Simulation summary

Q: What does LDA on r2SCAN+rVV10 geometries give for the short-circuited Mo(110)/Pca2_1-Hf0.5Zr0.5O2(001)/Mo(110) heterostructure (8 cation planes thick, ordered alloy, bcc Mo strained to fit the film, single domain, polarization counted from cubic fluorite, with Si in place of all the outermost cations at its top interface, polarized toward the top interface) (remark: the same calculation in HSE06 missed its lab check; an interface reacted)?
A: The electron barrier height for polarization directed away from the interface is 1.23 eV, the electron injection barrier at the electrode to which the polarization points is 0.61 eV, the hole Schottky barrier height with polarization pointing away from the interface is 2.74 eV and the φBp at the interface where P points from the film into the electrode is 3.36 eV.

Q: What does r2SCAN+rVV10 give for a shorted capacitor of tetragonal (P4mm) BaTiO3 (001) between Pt(001) electrodes (13 cation planes thick, ending in TiO2, fcc Pt strained to fit the film, abrupt single-domain model) (remark: the same calculation in HSE06 missed its lab check; carriers spilled into the film in r2SCAN+rVV10, so barriers and fields reflect a pinned band edge, not the interface)?
A: The electron barrier height for polarization directed away from the interface is 0.24 eV, the electron injection barrier at the electrode to which the polarization points is -0.29 eV, the hole Schottky barrier height with polarization pointing away from the interface is 1.96 eV and the φBp at the interface where P points from the film into the electrode is 2.50 eV.